Simulation summary

rev-vdW-DF2 run on Si(001)-(2×1):H surface, band of the scissor of BH2 bonded to Ge and Si (one mode per cell) at the reacting site after the step BH3(g) + H* → BH2* + H2(g) (at a surface Ge atom next to Si), lateral cell size 2.4 nm² (remark: the product may have lower forms) finished: vibrational frequency in the harmonic approximation = 1051 1/cm
r2SCAN+rVV10 run on α-cristobalite SiO2(101) slab bearing 4.9 single silanols (≡Si-OH) per square nanometer of surface, band of the O-H stretch of OH bonded to Si (2 modes per cell) at the reacting site before the step O-H* + SiMe2(NMe2)2 → O-SiMe(NMe2)2* + CH4, lateral cell size 1.6 nm² (remark: such values missed their lab check in r2SCAN+rVV10) finished: mean harmonic wavenumber weighted by IR intensity = 3773 1/cm, anharmonic wavenumber estimated from a Morse potential = 3582 1/cm, harmonic frequency with H replaced by D = 2748 1/cm